Formula	Space group	Method	Shear modulus [GPa]	Young's modulus [GPa]
LiMg$_{15}$	P$\bar{6}$m2	r2SCAN meta-GGA	23	57
MgZr$_6$Pb	P$\bar{6}$m2	r2SCAN meta-GGA	44	114
FeCo$_4$Ni$_8$	I4/m	r2SCAN meta-GGA	106	273
BiZr$_4$Te$_3$	Pmmn	r2SCAN+D4	32	78
PtSnSe	P2$_1$3	r2SCAN+rVV10	63	161
NiWO4	P2/c	r2SCAN meta-GGA	75	196
CrOF	Pmmn	r2SCAN+U+rVV10	62	149
BiGeTe3	R-3	r2SCAN+D4	13	32
MnGa$_{11}$Se$_{30}$	P1	r2SCAN+rVV10	14	35
Sc$_5$Se$_2$	C2/c	r2SCAN+rVV10	21	57
yttrium molybdate	Pba2	r2SCAN meta-GGA	32	78
ScMgB	P$\bar{3}$m1	r2SCAN+rVV10	58	140
LiAg3O2	Ibam	r2SCAN meta-GGA	21	59
ThMn$_3$Al$_2$	P6/mmm	r2SCAN meta-GGA	59	141
CaAg5Al7	Imm2	r2SCAN meta-GGA	53	132
LaNiZn	P$\bar{6}$2m	r2SCAN meta-GGA	23	64